| crystal | space group | system | functional | remark | result |
|---|---|---|---|---|---|
| rhombohedral ScAlCl6 | R3, No. 146 | neutral chlorine-on-aluminum antisite, 32-atom cell | rev-vdW-DF2 | - | net spin moment of the cell 1.998 μB; largest spin moment on one atom 0.492 μB |
| cubic PtCu3 | Pm-3m, No. 221 | iron substitutional on platinum, 1 in 8 | MACE-MPA-0 (machine-learned potential) | - | substitution energy 1.25 eV |
| orthorhombic Y5Rh2Pd | Fmmm, No. 69 | neutral native rhodium interstitial, 32-atom cell | r2SCAN+rVV10 | - | density of states within about 0.4 eV of the Fermi level 0.741 states/eV per atom |
| alpha-CdP2 | - | iridium substitutional on cadmium, 1 in 16 | HSE | doubtful: it includes the strain energy of another functional's geometry | substitution energy 1.39 eV |